formula  symmetry  functional  remark  alloy formation enthalpy from the P-42m parent compounds InGa2AlP4 and InGa2AlAs4 [meV per atom]
InGa2AlAs2P2  P2  r²SCAN+D4  doubtful: it includes the strain energy of another functional's geometry  6.861